Computed values

crystal  space group  theory  density of states within about 0.4 eV of the Fermi level [states/eV per atom]
AlB2-type NbB₂  P6/mmm, no. 191  rVV10  0.335